When interstitial Ir diffusion in hexagonal Pd2Si in P-62m is calculated with PBEsol on r²SCAN geometries (remark: not checked against measurements), the energy cost of the true interstitial over the most stable form, where it replaces a host atom on its site is 0.25 eV. When interstitial Zn diffusion in hexagonal HfB2 in P6/mmm is calculated with r²SCAN (remark: not checked against measurements), the energy cost of the true interstitial over the most stable form, where it replaces a host atom on its site is 3.33 eV.